Calculated properties

trigonal HfZr (P3̄m1) by PW91 (remark: doubtful: it includes the strain energy of another functional's geometry) => alloy formation energy referenced to the P6/mmm phases of zirconium and hafnium -39.77 meV atom⁻¹